Simulation summary

MnSn2S2Cl2 [#12] by HSE06 → calculated minimum direct band gap 2.76 eV
ReN2H [R3m] by r2SCAN+rVV10 → formation energy from the elements -0.3 eV/atom
α-pentatantalum trisilicide [#140] by r²SCAN → bulk modulus B0 225 GPa
CuZn14Hf13O42 [P1] by HSE06 → atomic volume 11 Å3/atom
ScTi3O8 [#2] by r2SCAN+U → calculated minimum direct band gap 0.78 eV
PdSnTe3 [#166] by r2SCAN+rVV10 → formation energy from the elements -0.3 eV/atom
Bi2Ge2O7 [#122] by G0W0 from r2SCAN (with r2SCAN's spin-orbit coupling added) → calculated lowest direct G₀W₀ quasiparticle gap including SOC 4.19 eV, calculated G₀W₀+SOC gap difference Eg(direct) − Eg(fundamental) 0.54 eV
Hg5Ta2Te2S2 [#164] by r²SCAN → theoretical density 9.53 g/cm3, crystal binding energy relative to isolated atoms 3.02 eV/atom, DOS at EF 0.22 per eV per atom
Au2Zn [P-3m1] by r²SCAN → net spin moment 0.0 μB per atom
Hf4N3 [R3m] by r²SCAN → formation energy from the elements -1.6 eV/atom
Rh6In3SbS4 [P2/m] by HSE06 → net spin moment 0.0 μB per atom
BaV10O15 [#64] by r2SCAN+U → calculated minimum direct band gap 0.89 eV
Ba16Ag15Sb15PH [Amm2] by HSEsol → formation energy from the elements -0.9 eV/atom
Zn2BeTe3 [#36] by r2SCAN+rVV10 → atomic volume 26 Å3/atom
Co16Al14SiB [#8] by PBEsol → formation energy from the elements -0.6 eV/atom
TlGa3(BO3)4 [#13] by r2SCAN+rVV10 → splitting between the lowest and next conduction bands at the conduction band minimum 1.56 eV, minimum energy spacing between the highest and second-highest valence bands near the band edge 0.17 eV, lowest hole effective mass in any crystal direction 1.28 m_0, largest principal effective mass of holes 4.35 m_0, abs(Ev↑ − Ev↓) 0.00 eV, energy separation to the next band at the valence band maximum 0.29 eV
Ti3SnO [#221] by r2SCAN+rVV10 → theoretical density 6.28 g/cm3, signed distance to the hull of all other phases (positive above) 92 meV per atom, crystal binding energy relative to isolated atoms 5.53 eV/atom, DOS at EF 0.74 per eV per atom
LiBiO2(OH)2 [P21/c] by r2SCAN+rVV10 → formation energy from the elements -1.3 eV/atom
LiCuSiS3 [#4] by HSE06 → calculated band gap 3.1 eV
LiZnSnSbO6 [Pnn2], atoms: as cut by G0W0 from r2SCAN → calculated electronic energy gap Eg in the G0W0 approximation 4.43 eV
Ba2SrO2(O2) [#129] by r²SCAN → bulk modulus B0 77 GPa
Sc2WAl3(100) surface [#212] by r²SCAN → work function 3.6 eV
Mg9MnO10 [#65] by r2SCAN+U → net spin moment 0.0 μB per atom
Nb3IrAl2 [#191] by r²SCAN → formation energy from the elements -0.4 eV/atom
tetragonal hafnium oxide(103) surface by r²SCAN → E_surf 1.4 J/m2
MgNb2O4 [Cc] by HSE06 → calculated band gap 2.2 eV
KIrSeS [P-3m1], (10-10) surface by r²SCAN → valence band maximum below the vacuum level 3.6 eV
NaCl-type cesium fluoride by r2SCAN+rVV10 → theoretical density 4.78 g/cm3, signed distance to the hull of all other phases (positive above) -358 meV per atom, crystal binding energy relative to isolated atoms 3.74 eV/atom [experimental value: density 4.64 g/cm³ (single crystal), cohesive energy 3.56 eV per atom]
W3Mo2O15 [R3c] by r2SCAN+U+rVV10 → net spin moment 0.0 μB per atom
Pd2AlO6 [#10] by r²SCAN → theoretical density 6.20 g/cm3, signed distance to the hull of all other phases (positive above) 92 meV per atom, crystal binding energy relative to isolated atoms 4.33 eV/atom, DOS at EF 0.34 per eV per atom
Mo3Ga2B4 [#71] by r²SCAN → net spin moment 0.0 μB per atom
Rh3In5SiTe [Fmm2], (331) surface by PBEsol → E_surf 1.1 J/m2